DFT results

| formula | case | method | remark | result |
|---|---|---|---|---|
| clean Si0.25Ge0.75(001)-2×1 | band of the Ge-H stretch of GeH3 bonded to Si (one mode per cell) at the reacting site after the step GeH4(g) → GeH3* + H* (at the two atoms of one dimer (bare Si and bare Si)), 2.5 nm² cell | r²SCAN+rVV10 | the product may have lower forms | average length of the stretching bonds 1.530 Å; Cartesian IFC between the bonded atoms in the bond direction 15.6 eV/Å² |
| α-cristobalite SiO2(101) with 4.9 single silanols per nm² | band of the antisymmetric C-H stretch of CH3 bonded to N (the highest in wavenumber of 3 such; one mode per cell) at the reacting site after the step O-H* + Mo(NtBu)2(NMe2)2 → O-Mo(NtBu)2(NMe2)* + HNMe2, 1.6 nm² cell | rev-vdW-DF2 | the product may have lower forms | average length of the stretching bonds 1.098 Å |